Computed values

crystal & symmetry & case & method & remark & lowest stable charge [e] \\
\hline
cubic SrTiO3 & Pm-3m & interstitial Ar & r2SCAN with HSE06 band edges & the carriers may be the host's own; a lower state may be missing; the guest may have taken a host atom's site & 0.00 \\